| compound | symmetry | functional | result |
|---|---|---|---|
| SnCsSe3 | P-1, No. 2 | r2SCAN+rVV10 | Cs 5p PDOS per atom integrated over occupied states 6.0; occupied Cs 5p band centre relative to the VBM -7.88 eV; Sn 5s PDOS per atom integrated over occupied states 1.2; occupied Sn 5s band centre relative to the VBM -7.57 eV; Sn 5p PDOS per atom integrated over occupied states 2.1; Se 4p PDOS per atom integrated over occupied states 4.6 |
| C13H14N2O5S | P-1, No. 2 | r2SCAN+rVV10 | C 2p PDOS per atom integrated over occupied states 2.6; occupied C 2p band centre relative to the VBM -5.52 eV; H 1s PDOS per atom integrated over occupied states 0.6; occupied H 1s band centre relative to the VBM -6.19 eV; O 2p PDOS per atom integrated over occupied states 4.6; occupied O 2p band centre relative to the VBM -4.51 eV |
| Ba2YRuO6 | Fm-3m | r²SCAN | Ba 5p PDOS per atom integrated over occupied states 5.9; occupied Ba 5p band centre relative to the VBM -11.38 eV; Y 4d PDOS per atom integrated over occupied states 1.4; occupied Y 4d band centre relative to the VBM -3.22 eV; Ru 4d PDOS per atom integrated over occupied states 5.5; occupied Ru 4d band centre relative to the VBM -4.22 eV |
| YSr2KBr8 | P2/m, No. 10 | r2SCAN+rVV10 | K 3p PDOS per atom integrated over occupied states 6.0; occupied K 3p band centre relative to the VBM -11.48 eV; Y 4d PDOS per atom integrated over occupied states 1.6; Br 4p PDOS per atom integrated over occupied states 5.6; occupied Br 4p band centre relative to the VBM -1.16 eV |
| MoPaBiO6 | P-31c, No. 163 | r²SCAN | Bi 6s PDOS per atom integrated over occupied states 1.8; occupied Bi 6s band centre relative to the VBM -9.86 eV; Bi 6p PDOS per atom integrated over occupied states 1.2; occupied Bi 6p band centre relative to the VBM -5.63 eV; Pa 6d PDOS per atom integrated over occupied states 1.6; occupied Pa 6d band centre relative to the VBM -5.42 eV |
| SrCrSnP3O12 | R-3, No. 148 | r2SCAN+U | Cr 3d PDOS per atom integrated over occupied states 4.0; occupied Cr 3d band centre relative to the VBM -1.85 eV; Sn 5s PDOS per atom integrated over occupied states 0.6; occupied Sn 5s band centre relative to the VBM -9.00 eV; Sn 5p PDOS per atom integrated over occupied states 0.9; occupied Sn 5p band centre relative to the VBM -6.47 eV |
| Ge3O4 | P42/mbc | r²SCAN | Ge 4s PDOS per atom integrated over occupied states 1.3; occupied Ge 4s band centre relative to the VBM -5.93 eV; Ge 4p PDOS per atom integrated over occupied states 1.2; occupied Ge 4p band centre relative to the VBM -4.61 eV; O 2p PDOS per atom integrated over occupied states 5.0; occupied O 2p band centre relative to the VBM -4.80 eV |
| In3Nb2Ti4C3 | C2/c, No. 15 | r²SCAN | Ti 3d PDOS per atom integrated over occupied states 2.8; centroid of the occupied Ti 3d PDOS (EF = 0) -2.44 eV; Nb 4d PDOS per atom integrated over occupied states 4.1; centroid of the occupied Nb 4d PDOS (EF = 0) -3.08 eV; In 5s PDOS per atom integrated over occupied states 1.1; centroid of the occupied In 5s PDOS (EF = 0) -5.72 eV |
| Ta2IrB2 | Immm | r²SCAN | Ta 5d PDOS per atom integrated over occupied states 3.9; centroid of the occupied Ta 5d PDOS (EF = 0) -3.32 eV; Ir 5d PDOS per atom integrated over occupied states 7.7; centroid of the occupied Ir 5d PDOS (EF = 0) -4.27 eV; B 2p PDOS per atom integrated over occupied states 2.6; centroid of the occupied B 2p PDOS (EF = 0) -4.78 eV |
| GaPd3Sr2Si4 | P-4m2, No. 115 | r²SCAN | Si 3p PDOS per atom integrated over occupied states 3.0; centroid of the occupied Si 3p PDOS (EF = 0) -3.14 eV |
| Ba2TlIn | Amm2 | r²SCAN | In 5s PDOS per atom integrated over occupied states 1.5; centroid of the occupied In 5s PDOS (EF = 0) -5.02 eV; In 5p PDOS per atom integrated over occupied states 2.7; centroid of the occupied In 5p PDOS (EF = 0) -1.33 eV |
| InTcPa | C2/m, No. 12 | r²SCAN | In 5s PDOS per atom integrated over occupied states 1.0; centroid of the occupied In 5s PDOS (EF = 0) -6.22 eV; In 5p PDOS per atom integrated over occupied states 2.0; centroid of the occupied In 5p PDOS (EF = 0) -2.65 eV |
| Pt4NiLa2As3 | P-4m2, No. 115 | r²SCAN | La 5d PDOS per atom integrated over occupied states 2.2; centroid of the occupied La 5d PDOS (EF = 0) -2.95 eV; La 4f PDOS per atom integrated over occupied states 0.2; centroid of the occupied La 4f PDOS (EF = 0) -2.12 eV; Ni 3d PDOS per atom integrated over occupied states 8.8; centroid of the occupied Ni 3d PDOS (EF = 0) -1.49 eV |
| Sn2InAg5 | I4/mmm, No. 139 | r²SCAN | Ag 4d PDOS per atom integrated over occupied states 9.8; centroid of the occupied Ag 4d PDOS (EF = 0) -5.09 eV; In 5s PDOS per atom integrated over occupied states 1.3; centroid of the occupied In 5s PDOS (EF = 0) -5.97 eV; In 5p PDOS per atom integrated over occupied states 2.3; centroid of the occupied In 5p PDOS (EF = 0) -4.13 eV |
| Zr3Hf3ScN8 | R-3m, No. 166 | r²SCAN | Sc 3d PDOS per atom integrated over occupied states 1.4; centroid of the occupied Sc 3d PDOS (EF = 0) -3.89 eV; Hf 5d PDOS per atom integrated over occupied states 2.2; centroid of the occupied Hf 5d PDOS (EF = 0) -4.35 eV; Zr 4d PDOS per atom integrated over occupied states 2.3; centroid of the occupied Zr 4d PDOS (EF = 0) -4.10 eV |
| NiCdRb2Cl6 | R-3m, No. 166 | r2SCAN+U+rVV10 | Cl 3p PDOS per atom integrated over occupied states 5.7; occupied Cl 3p band centre relative to the VBM -1.62 eV |
| ReLiNa2K2O6 | C2/m, No. 12 | r²SCAN | K 3p PDOS per atom integrated over occupied states 5.9; occupied K 3p band centre relative to the VBM -11.83 eV; Re 5d PDOS per atom integrated over occupied states 3.8; occupied Re 5d band centre relative to the VBM -4.49 eV; O 2p PDOS per atom integrated over occupied states 5.0; occupied O 2p band centre relative to the VBM -1.76 eV |
| Zn2Rh5FeB2 | P4/mbm, No. 127 | r²SCAN | Fe 3d PDOS per atom integrated over occupied states 6.4; centroid of the occupied Fe 3d PDOS (EF = 0) -3.85 eV; Rh 4d PDOS per atom integrated over occupied states 8.4; centroid of the occupied Rh 4d PDOS (EF = 0) -2.99 eV; Zn 3d PDOS per atom integrated over occupied states 10; centroid of the occupied Zn 3d PDOS (EF = 0) -7.19 eV |
| SnMn15O24 | R-3, No. 148 | r2SCAN+U | Mn 3d PDOS per atom integrated over occupied states 4.9; centroid of the occupied Mn 3d PDOS (EF = 0) -4.51 eV; Sn 5s PDOS per atom integrated over occupied states 0.6; centroid of the occupied Sn 5s PDOS (EF = 0) -8.52 eV; Sn 5p PDOS per atom integrated over occupied states 0.9; centroid of the occupied Sn 5p PDOS (EF = 0) -6.25 eV |
| MoAc3N5 | I4/mcm, No. 140 | r²SCAN | Ac 6d PDOS per atom integrated over occupied states 1.3; occupied Ac 6d band centre relative to the VBM -2.90 eV; Ac 5f PDOS per atom integrated over occupied states 0.4; occupied Ac 5f band centre relative to the VBM -2.35 eV; Mo 4d PDOS per atom integrated over occupied states 3.8; occupied Mo 4d band centre relative to the VBM -4.61 eV |
| Rh4ScY2Ge3 | P-4m2, No. 115 | r²SCAN | Y 4d PDOS per atom integrated over occupied states 1.9; centroid of the occupied Y 4d PDOS (EF = 0) -2.55 eV; Sc 3d PDOS per atom integrated over occupied states 1.8; centroid of the occupied Sc 3d PDOS (EF = 0) -2.36 eV; Rh 4d PDOS per atom integrated over occupied states 8.4; centroid of the occupied Rh 4d PDOS (EF = 0) -2.80 eV |
| Nb3Se4 | C2/m, No. 12 | r²SCAN | Nb 4d PDOS per atom integrated over occupied states 4.2; centroid of the occupied Nb 4d PDOS (EF = 0) -2.70 eV; Se 4p PDOS per atom integrated over occupied states 4.4; centroid of the occupied Se 4p PDOS (EF = 0) -4.10 eV |
| BiHP4O12 | P-1, No. 2 | r²SCAN | P 3p PDOS per atom integrated over occupied states 1.1; occupied P 3p band centre relative to the VBM -5.92 eV; O 2p PDOS per atom integrated over occupied states 5.0; occupied O 2p band centre relative to the VBM -3.09 eV |
| AuSc3N | R-3c, No. 167 | r²SCAN | Sc 3d PDOS per atom integrated over occupied states 1.8; centroid of the occupied Sc 3d PDOS (EF = 0) -2.05 eV; Au 5d PDOS per atom integrated over occupied states 9.5; centroid of the occupied Au 5d PDOS (EF = 0) -4.87 eV; N 2p PDOS per atom integrated over occupied states 4.3; centroid of the occupied N 2p PDOS (EF = 0) -3.98 eV |
| ZnFrBP2O8 | P-1, No. 2 | r²SCAN | Zn 3d PDOS per atom integrated over occupied states 9.9; occupied Zn 3d band centre relative to the VBM -3.52 eV; B 2p PDOS per atom integrated over occupied states 1.1; occupied B 2p band centre relative to the VBM -6.75 eV; P 3p PDOS per atom integrated over occupied states 1.1; occupied P 3p band centre relative to the VBM -5.28 eV |
| La3Ga2 | C2/c | r²SCAN | La 5d PDOS per atom integrated over occupied states 2.2; centroid of the occupied La 5d PDOS (EF = 0) -1.49 eV; La 4f PDOS per atom integrated over occupied states 0.1; centroid of the occupied La 4f PDOS (EF = 0) -0.91 eV; Ga 4s PDOS per atom integrated over occupied states 1.1; centroid of the occupied Ga 4s PDOS (EF = 0) -5.93 eV |
| FeIBr5 | C2/c | r2SCAN+U+rVV10 | Fe 3d PDOS per atom integrated over occupied states 5.9; centroid of the occupied Fe 3d PDOS (EF = 0) -6.40 eV; I 5p PDOS per atom integrated over occupied states 4.5; centroid of the occupied I 5p PDOS (EF = 0) -3.71 eV; Br 4p PDOS per atom integrated over occupied states 5.4; centroid of the occupied Br 4p PDOS (EF = 0) -2.69 eV |
| CuLaSbO | P4/nmm, No. 129 | r²SCAN | La 5d PDOS per atom integrated over occupied states 1.4; centroid of the occupied La 5d PDOS (EF = 0) -3.95 eV; La 4f PDOS per atom integrated over occupied states 0.2; centroid of the occupied La 4f PDOS (EF = 0) -3.02 eV; Cu 3d PDOS per atom integrated over occupied states 9.7; centroid of the occupied Cu 3d PDOS (EF = 0) -2.82 eV |
| Pd2Co7La3 | R-3m, No. 166 | r²SCAN | Pd 4d PDOS per atom integrated over occupied states 9.3; centroid of the occupied Pd 4d PDOS (EF = 0) -3.33 eV |
| Sn3Ga4MgBa2 | P-4m2, No. 115 | r²SCAN | Sn 5s PDOS per atom integrated over occupied states 1.3; centroid of the occupied Sn 5s PDOS (EF = 0) -7.78 eV; Sn 5p PDOS per atom integrated over occupied states 2.9; centroid of the occupied Sn 5p PDOS (EF = 0) -3.34 eV |
| Ca2In7Sn2 | C2/m | r²SCAN | In 5s PDOS per atom integrated over occupied states 1.3; centroid of the occupied In 5s PDOS (EF = 0) -5.02 eV; In 5p PDOS per atom integrated over occupied states 1.9; centroid of the occupied In 5p PDOS (EF = 0) -3.35 eV; Sn 5s PDOS per atom integrated over occupied states 1.6; centroid of the occupied Sn 5s PDOS (EF = 0) -6.93 eV |
| PuSc2Ba3O9 | P-3m1, No. 164 | r2SCAN+U | Pu 5f PDOS per atom integrated over occupied states 4.7; occupied Pu 5f band centre relative to the VBM -2.35 eV; O 2p PDOS per atom integrated over occupied states 4.9; occupied O 2p band centre relative to the VBM -2.37 eV |